Calculated properties

Crystal & Symmetry & Functional & Remark & Result \\
\hline
HfLa$_3$Tl$_3$S$_8$ & No. 166 & r2SCAN+SOC & - & valence-band spin splitting Δ$_v$ 0.00 meV; spin-splitting parameter α of the valence band 0.00 eV Å; conduction-band spin splitting 0.00 meV; spin-splitting parameter α of the conduction band 0.00 eV Å \\
CrMgGd$_2$O$_6$ & No. 2 & r2SCAN+U & - & electron effective mass m$_n$* (density of states) 4.8 m_0; electron effective density of states (Nc) at room temperature 2.6e+20 per cm³; ΔE to next CB (same spin) 1.48 eV; hole effective mass m$_p$* 6.2 m_0; valence-band density-of-states effective mass 9.0 m_0; valence band effective density of states N$_v$ at room temperature 6.8e+20 per cm³ \\
Sr2Ni2Cu & R-3m & r2SCAN+rVV10 & - & atomic volume 25.8 Å^3/atom \\
FeRbF$_4$ & No. 127 & r2SCAN+U & - & max. atomic-sphere spin moment m$_s$ 4.03 Bohr magnetons; energy difference E$_{non}$-AM − E$_{AM}$ between the most stable non-altermagnetic and altermagnetic orders -1.0 meV per magnetic atom \\
C$_{10}$H$_{26}$Cu$_3$N$_4$O$_{20}$ & No. 2 & r2SCAN+U+rVV10 & - & heat of formation -0.82 eV atom⁻¹ \\
Rb3AlP2 & Ibam & r2SCAN+SOC & - & valence-band spin splitting Δ$_v$ 0.00 meV; spin-splitting parameter α of the valence band 0.00 eV Å; conduction-band spin splitting 0.00 meV; spin-splitting parameter α of the conduction band 0.00 eV Å \\
Ba$_6$PN$_2$ & No. 12 & r2SCAN+rVV10 & - & heat of formation -0.72 eV atom⁻¹ \\
SrHgF6 & R-3m & r²SCAN & - & m$_e$* 5.70 m_0 \\
Cr$_6$ScGe$_6$ & No. 38 & r²SCAN & metallic, and in good metals electrons carry most of the heat & bulk-to-shear modulus ratio 1.04; longitudinal speed of sound 5.56 km s⁻¹; transverse sound velocity 3.61 km s⁻¹; average speed of sound 3.96 km s⁻¹; Debye temperature 476 K; amorphous limit of the lattice thermal conductivity 1.2 W/m-K \\
Sc$_3$YAs$_4$ & No. 65 & r²SCAN & - & Y-4d N(E$_F$) per eV per Y atom 0.12; Sc-3d N(E$_F$) per eV per Sc atom 0.13; As-4s N(E$_F$) per eV per As atom 0.00; As-4p N(E$_F$) per eV per As atom 0.075 \\
Al$_4$W$_3$Ge$_2$ & No. 5 & r²SCAN & - & imaginary part of the interband dielectric function at 3 eV 14; imaginary part of the interband dielectric function at 5 eV 19 \\
GaNiNb & No. 216 & r2SCAN shifted to the HSE06 gap & - & zero-frequency electronic refractive index 5.67; clamped-ion dielectric permittivity ε(∞) 32.1; refractive index at 589 nm 6.29; direct absorption edge (α = 1 μm⁻¹) 0.28 eV; calculated absorption threshold measured from the band-gap energy 0.07 eV; direct absorption edge (α = 10 μm⁻¹) 1.01 eV \\